Computed values

At the r2SCAN+D3(BJ) level, C6FCl2N3O6 (C2) (at 1.5 GPa) shows a computed minimum vertical band gap of 2.735 eV.
According to M06-SX, PbNb2O6 (lead metaniobate) (Pmma, orthorhombic) (on the lattice of BaNb2O6) has a computed minimum vertical band gap of 4.148 eV and a median photon energy hν for optical transitions of 7.348 eV.
According to HSE06+D3, GeBr4 (germanium tetrabromide) (I-42m, tetragonal) (at 6 GPa) has a computed minimum vertical band gap of 3.755 eV.
At the DD-r2SCANH level, ZnSiO3 (zinc metasilicate) (Ibam, orthorhombic) (remark: doubtful: a label or description may not fit the structure that was computed) shows a computed minimum vertical band gap of 7.953 eV.
At the GW (G₀W₀@r2SCAN) level, BeCdGeO4 (I-4) shows a computed minimum vertical band gap of 4.969 eV.
At the HSE06 level, Ta4Co5P5 (I-4) (at 4 GPa) shows a computed minimum vertical band gap of 2.010 eV.
At the HSE06+D3 level, SnHf4S3Se7 (P3m1, trigonal) (+1.6% uniaxial strain along [1-100]) shows a computed minimum vertical band gap of 1.862 eV, an elastic strain energy of 2.230 meV per atom and a uniaxial normal stress (compression negative) of 1.857 GPa.
At the r2SCAN level, Na4AuI5 (R-3m) shows a computed minimum vertical band gap of 1.980 eV.